Computed values

KScSeTe [R3m, No. 160], (112̄0)-oriented surface, slab thickness = 8.2 Å
functional: r²SCAN
ionization energy: 4.69 eV

beta-KBH₄, (001)-oriented surface, slab thickness = 16.3 Å
functional: PBEsol+D3(BJ)
ionization energy: 6.58 eV